Q: What does r2SCAN give for Cs$_2$NiBr$_5$ (space group I4mm)?
A: The a is 7.655 Å, the unit-cell parameter c is 10.34 Å, the density ρ is 3.970 g/cc, the mean NN distance is 2.733 Å and the shortest interatomic distance is 2.383 Å.

Q: What does r2SCAN give for In3Ga5P8 (space group Amm2)?
A: The a is 3.966 Å, the cell parameter along the b axis is 15.87 Å and the unit-cell parameter c is 11.29 Å.

Q: What does r2SCAN give for Ta$_2$VMo$_3$ (space group P4/mmm)?
A: The a is 3.171 Å, the unit-cell parameter c is 9.482 Å, the density ρ is 12.20 g/cc, the mean NN distance is 2.729 Å and the shortest interatomic distance is 2.694 Å.

Q: What does HSE06 give for substitutional Cu on the Ti site (CuTi) in ramsdellite titanium dioxide (space group Pnma) (1 out of 8)?
A: The a is 9.531 Å, the cell parameter along the b axis is 2.937 Å, the unit-cell parameter c is 4.916 Å, the avg. dopant–NN distance (6 neighbors) is 1.964 Å and the volumetric strain based on volume per atom is 0.980 %.

Q: What does r2SCAN give for In$_5$NAs$_3$Sb (space group R3m)?
A: The a is 4.222 Å, the unit-cell parameter c is 52.42 Å, the density ρ is 5.754 g/cc, the mean NN distance is 2.519 Å and the shortest interatomic distance is 2.159 Å.

Q: What does r2SCAN give for substitutional Au on the Ni site (AuNi) in Heusler LiNi$_2$Ge (space group Fm-3m) (1 out of 16)?
A: The a is 5.667 Å, the avg. dopant–NN distance (8 neighbors) is 2.544 Å and the volumetric strain based on volume per atom is 2.697 %.

Q: What does HSE06 give for substitutional Mo on the Ta site (MoTa) in Sr$_2$ScTaO$_6$ (space group C2/m) (1 out of 4)?
A: The a is 9.817 Å, the cell parameter along the b axis is 5.695 Å, the unit-cell parameter c is 5.717 Å, the avg. dopant–NN distance (6 neighbors) is 1.961 Å and the volumetric strain based on volume per atom is -0.450 %.

Task: estimate the r2SCAN result for substitutional Si on the As site (SiAs) (site 1 of 3) in Ga$_7$As$_6$Sb (space group Cm) (1 out of 12).
Answer: a 7.025 Å, cell parameter along the b axis 28.41 Å, unit-cell parameter c 4.043 Å, avg. dopant–NN distance (4 neighbors) 2.398 Å and volumetric strain based on volume per atom -0.283 %

Task: estimate the r2SCAN result for substitutional Br on the P site (BrP) in c-boron phosphide (1 out of 27).
Answer: a 4.554 Å, avg. dopant–NN distance (4 neighbors) 2.253 Å and volumetric strain based on volume per atom 1.474 %

Q: What does r2SCAN give for Hf substituting for Ta (site 3 of 4) in Ta4V2C3 (space group P3m1) (1 in 16)?
A: The a is 3.055 Å, the unit-cell parameter c is 14.41 Å, the avg. dopant–NN distance (3 neighbors) is 2.232 Å and the volumetric strain based on volume per atom is 0.658 %.

Q: What does r2SCAN give for substitutional Nb on the Sc site (NbSc) (next to 10 In and 2 Sc) in Sc$_3$In$_7$ (space group P-1) (1 out of 9)?
A: The a is 4.381 Å, the cell parameter along the b axis is 6.294 Å, the unit-cell parameter c is 8.505 Å, the avg. dopant–NN distance (12 neighbors) is 3.131 Å and the volumetric strain based on volume per atom is -1.427 %.

Task: estimate the r2SCAN result for Cu$_3$Si$_2$ (space group R-3m).
Answer: a 2.682 Å and unit-cell parameter c 29.40 Å